Ag$_{2}$CdGeTe$_{2}$Se$_{2}$ (space group C2) / r2SCAN+rVV10 / electrons per atom (filled shells, Ag 4d): 9.9 / band centre from the valence band top (filled shells, Ag 4d): -3.75 eV / electrons per atom (filled shells, Cd 4d): 10 / band centre from the valence band top (filled shells, Cd 4d): -8.74 eV / electrons per atom (filled shells, Ge 4s): 1.4 / band centre from the valence band top (filled shells, Ge 4s): -9.72 eV
ZrAgB (space group P$\bar{3}$m1) / r2SCAN / mean Bader charge (Zr): 1.39 e / mean Bader charge (Ag): -0.46 e / mean Bader charge (B): -0.93 e
Y$_{4}$SiTe$_{2}$S (space group P2/m) / r2SCAN+rVV10 / computed band gap with spin-orbit coupling: 0.00 eV
MnPd5Sn3 (space group P63/mcm), 119Sn Mössbauer spectrum / r2SCAN / isomer shift against CaSnO3 or SnO2 (Sn): 1.55 mm/s / quadrupole splitting (Sn): -1.15 mm/s / field gradient Vzz (Sn): 13.8 ×10²¹ V/m² / field gradient's asymmetry (Sn): 0.09
FrSeF$_{6}$ (space group R$\bar{3}$m) / HSE06 / computed least direct gap: 1.91 eV / computed band gap with spin-orbit coupling: 1.77 eV
Hg$_{3}$CrO$_{2}$F$_{6}$ (space group R$\bar{3}$m) / r2SCAN+U+rVV10 / magnetisation: 0.14 T
BaLaPdS3 (space group Cmcm) / r2SCAN+rVV10 / plasma frequency: 1.84 eV / rms Fermi velocity: 2.17 ×10⁵ m/s / resistivity times mean free path: 33.4 ×10⁻¹⁶ Ω m² / lowest plasma frequency: 1.06 eV / highest plasma frequency: 2.72 eV / resistivity times mean free path along best axis: 16.4 ×10⁻¹⁶ Ω m²
PdCu3Au4 (space group P4/mmm) / r2SCAN / mean Bader charge (Pd): 0.05 e / mean Bader charge (Cu): 0.38 e / mean Bader charge (Au): -0.29 e